First-principles data

Within HSE06, K2Cd2OSe2 in C2/m (+3% biaxial strain in the (010) plane) is found to have a calculated smallest direct gap of 2.068 eV, an energy relative to the unstrained cell of 7.638 meV/atom and a mean in-plane stress, positive in tension of 1.520 GPa. Ag2SiSe3 in P21/c (-3.6% uniaxial strain along [010], other dimensions held) was studied in PBEsol (remark: without LO-TO splitting), where its highest zone-center phonon equals 453 cm⁻¹. Within LC-ωPBE+SOC, HfTiN2S in I4mm (+1% biaxial strain in the (001) plane) is found to have a calculated band gap of 6.45 eV. Y2CuAu in Fm-3m was studied in PET-OMAD-S (machine-learned potential), where its shear modulus (Hill average) equals 32.34 GPa, its Young's modulus (Hill average) equals 85.84 GPa, its elastic constant C11 equals 119.2 GPa, its elastic constant C12 equals 64.56 GPa, its elastic constant C44 equals 36.18 GPa and its Poisson's ratio (Hill average) equals 0.327.